Compound	Case	Method	Remark	Result
ZrSiO4 with an amorphous structure	one N2 molecule	PBE0-D3(BJ) on r2SCAN+rVV10 geometries	not checked against measurements; a learned potential made the glass	dissolution energy at the most favourable site (referenced to the free gas, negative for binding, 5-cell median) 0.20 eV
Zr2Al2O7 with an amorphous structure	one Kr atom	r2SCAN on r2SCAN+rVV10 geometries	not checked against measurements; a learned potential made the glass	dissolution energy at the most favourable site (referenced to the free gas, negative for binding, 5-cell median) 2.34 eV
Hf2Si2O5N2 with an amorphous structure	one H2O molecule	r2SCAN on r2SCAN+rVV10 geometries	not checked against measurements; a learned potential made the glass; for the intact gas, which may also react with the glass	dissolution energy at the most favourable site (referenced to the free gas, negative for binding, 5-cell median) -1.07 eV
Nb2O5 with an amorphous structure	one N2 molecule	PBE0-D3(BJ) on r2SCAN+rVV10 geometries	not checked against measurements; a learned potential made the glass; in some cells the energy may include a settling of the glass	dissolution energy at the most favourable site (referenced to the free gas, negative for binding, 5-cell median) -0.20 eV
a-Si:H with 10 at.% H (H12Si108 model)	one Kr atom	PBE0-D3(BJ) on r2SCAN+rVV10 geometries	not checked against measurements; a learned potential made the glass	dissolution energy at the most favourable site (referenced to the free gas, negative for binding, 5-cell median) 0.08 eV
amorphous SnO2	one triplet O2 molecule	PBE0-D3(BJ) on r2SCAN+rVV10 geometries	not checked against measurements; a learned potential made the glass; the search can miss sites where the gas takes an electron or reacts	dissolution energy at the most favourable site (referenced to the free gas, negative for binding, 5-cell median) 1.25 eV
amorphous GeSe	one H2 molecule	PBE0-D3(BJ) on r2SCAN+rVV10 geometries	not checked against measurements; a learned potential made the glass	dissolution energy at the most favourable site (referenced to the free gas, negative for binding, 5-cell median) -0.07 eV
amorphous Sc2O3	one triplet O2 molecule	r2SCAN+rVV10	not checked against measurements; a learned potential made the glass; the search can miss sites where the gas takes an electron or reacts; in some cells the gas is partly an ion, which semilocal DFT favours, or some of the gas's spin passes to the glass	dissolution energy at the most favourable site (referenced to the free gas, negative for binding, 5-cell median) 1.32 eV; ZPE-corrected solution energy at the most stable site (relative to the free gas, negative if bound, median of 5 cells) 1.38 eV